Calculations on MnB (space group Cmcm, no. 63) with PBEsol+DMFT yield a largest long-lived d-shell local moment in the paramagnetic state of 1.251 Bohr magnetons and a maximum equal-time d-shell moment of 2.245 Bohr magnetons.
With HSE06, we obtain for Ca2Pd3(100) (space group P4/mbm, no. 127) (10.5 Å slab) a calculated bandgap energy of 0.0 eV.
Calculations on In5GaP6(100) (space group C2, no. 5) (6.2 Å slab) with r2SCAN yield a conduction band minimum below the vacuum level of 4.4 eV.
Calculations on a 2D sheet of Hf3ZrS2Se6 (space group Pm, no. 6) (layer count 1) with HSE06+D3 yield a conduction band minimum below the vacuum level of 4.9 eV.